HSE06 hybrid DFT gives a tin dopant on a zirconium site (Sn_Zr) (next to 3 C and 3 N) in Zr₂Hf₅C₃N₄ in No. 8 (1 in 6) (remark: doubtful: it includes the strain energy of another functional's geometry) a ΔE_sub of 6.31 eV.
HSE06 hybrid DFT predicts that a rhodium dopant on a zinc site (Rh_Zn) in LiNbO3-type ZnGeO₃ (1 in 8) has a ΔE_sub of 3.57 eV.
r2SCAN meta-GGA predicts that a gold dopant on a mercury site (Au_Hg) in HgCd₃Se₄ in No. 31 (1 in 4) has a ΔE_sub of 1.51 eV.
r²SCAN+D3(BJ) gives P substituting for O (next to 2 Cu) in Ca2CuO3 in Immm (1 in 15) a ΔE_sub of 6.19 eV.
GGA-PBEsol gives a rhenium dopant on a gallium site (Re_Ga) in chalcopyrite GaAgTe₂ (1 in 8) a ΔE_sub of 3.41 eV.
GGA-PBEsol predicts that a copper dopant on a palladium site (Cu_Pd) in Pd₃Mg₄ in No. 148 (1 in 12) has a ΔE_sub of 1.28 eV.
GGA-PBEsol gives a zinc dopant on an aluminum site (Zn_Al) (site 1 of 3) in Al₆CuPt in No. 47 (1 in 24) (remark: doubtful) a ΔE_sub of 0.28 eV.
HSE06 hybrid DFT predicts that a silicon dopant on an aluminum site (Si_Al) in Al₄Cu₂Fe in No. 139 (1 in 20) has a ΔE_sub of 0.08 eV.
r2SCAN meta-GGA gives Ir substituting for Co in Zr5CoSb3 in P63/mcm (1 in 4) a ΔE_sub of -1.01 eV.
DFT-LDA predicts that Mg substituting for Pd in VPd3 in Pm-3m (1 in 24) (remark: doubtful: it includes the strain energy of another functional's geometry) has a ΔE_sub of -0.11 eV.
rev-vdW-DF2 predicts that a silicon dopant on a selenium site (Si_Se) in stannite SnCdCu₂Se₄ (1 in 16) (remark: doubtful: it includes the strain energy of another functional's geometry) has a ΔE_sub of 2.09 eV.
MS1 predicts that Nb substituting for Ti in Sr3Ti2RuO9 in Cmmm (1 in 4) (remark: doubtful: it includes the strain energy of another functional's geometry) has a ΔE_sub of 0.63 eV.
LAK gives an antimony dopant on a germanium site (Sb_Ge) in SiGe in No. 58 (1 in 16) (remark: doubtful: it includes the strain energy of another functional's geometry) a ΔE_sub of 1.35 eV.
GGA-PBEsol gives a manganese dopant on an iridium site (Mn_Ir) in IrMgGe in No. 129 (1 in 8) a ΔE_sub of 0.68 eV.
rMS-RPBEl gives a bismuth dopant on a vanadium site (Bi_V) in V₃S₄ in No. 176 (1 in 12) (remark: doubtful: it includes the strain energy of another functional's geometry) a ΔE_sub of 4.59 eV.
GGA-PBEsol gives a thallium dopant on an indium site (Tl_In) (site 1 of 2) in In₂BaO₄ in No. 11 (1 in 8) a ΔE_sub of 2.26 eV.
r2SCAN meta-GGA predicts that a ruthenium dopant on a cobalt site (Ru_Co) in Co₃Si in No. 194 (1 in 18) has a ΔE_sub of 0.20 eV.
r²SCAN+SOC predicts that Nb substituting for Ta in TaRuPd2 in P4/mmm (1 in 8) has a ΔE_sub of 0.23 eV.
MACE-MPA-0+D3(BJ) (machine-learned potential) predicts that an arsenic dopant on a sulfur site (As_S) (site 2 of 3) in SnZnCu₂S₃Se in No. 1 (1 in 12) has a ΔE_sub of 1.22 eV.
GGA-PBEsol predicts that In substituting for Ta in LaTaO4 in Cmc21 (1 in 4) has a ΔE_sub of 9.23 eV.
MACE-MPA-0 (machine-learned potential) predicts that Au substituting for Ni (6-fold site) in CaNi5In in C2/m (1 in 30) has a ΔE_sub of -0.25 eV.
PET-OMat-S (machine-learned potential) gives an antimony dopant on an iridium site (Sb_Ir) in IrBa₄O₆ in No. 167 (1 in 4) a ΔE_sub of -2.67 eV.
r2SCAN meta-GGA predicts that an arsenic dopant on a nitrogen site (As_N) (site 2 of 5) in AlN in No. 160 (1 in 35) (remark: doubtful: two programs disagree under PBEsol) has a ΔE_sub of 5.45 eV.
GGA-PBEsol gives a platinum dopant on a gold site (Pt_Au) (site 2 of 3) in CuAu₃ in No. 12 (1 in 24) a ΔE_sub of -0.16 eV.
rMS-RPBEl predicts that a silver dopant on a zinc site (Ag_Zn) (site 2 of 2) in Zn₃MgTe₄ in No. 38 (1 in 12) (remark: doubtful: it includes the strain energy of another functional's geometry) has a ΔE_sub of 1.17 eV.
GGA-PBEsol gives a gold dopant on a zinc site (Au_Zn) in Zn₂Ag₅Ca₂ in No. 123 (1 in 8) a ΔE_sub of -0.43 eV.
HSE06 hybrid DFT gives a lead dopant on an yttrium site (Pb_Y) in Cu₂ScYO₂Se₂ in No. 99 (1 in 4) (remark: doubtful: it includes the strain energy of another functional's geometry) a ΔE_sub of 6.50 eV.
GGA-PBEsol predicts that a sulfur dopant on an oxygen site (S_O) in cubic double perovskite TaGaSr₂O₆ (1 in 18) (remark: doubtful: the cell's symmetry or starting geometry may have kept it from a lower structure) has a ΔE_sub of 4.12 eV.
GGA-PBEsol predicts that Hg substituting for Zn in Sc3Cu2Zn3 in P-62m (1 in 9) has a ΔE_sub of -0.31 eV.
HSE06 hybrid DFT gives a cobalt dopant on a niobium site (Co_Nb) in Au₂Nb in No. 191 (1 in 9) (remark: doubtful) a ΔE_sub of 1.51 eV.
HSE06 hybrid DFT gives a nickel dopant on a platinum site (Ni_Pt) in PtHfSc in No. 62 (1 in 8) a ΔE_sub of 2.11 eV.
DFT-LDA predicts that a sulfur dopant on a selenium site (S_Se) (6-fold site) in ZrSc₆Se₈ in No. 139 (1 in 16) has a ΔE_sub of -0.98 eV.